We ran PBE+D3 on chlorine at the sulfur position (Cl_S) (site 3 of 3) in ordered SnS1.5Se0.5 in P3m1, No. 156 (1 in 12) and found that its calculated energy gap between occupied and unoccupied states is 0.000 eV.

We ran DFT-PBEsol on the (100) surface of TaNbP2 in Imm2 (5.0 Å film) and found that its mean nearest-neighbor separation is 2.441 Å, its distance between the top and bottom atomic planes of the slab is 3.351 Å and its smallest interatomic separation is 2.362 Å.

We ran DFT-PBE on zirconium at the yttrium position (Zr_Y) in gamma-yttrium disilicate (25% Zr) and found that its calculated max. energy gap near EF is 4.538 eV and its calculated energy gap between occupied and unoccupied states is 0.234 eV.

We ran DFT-PBEsol on a (10-11)-oriented Ag4Al surface in R-3m, No. 166 (5.0 Å film) and found that its E_vac − EF is 4.40 eV.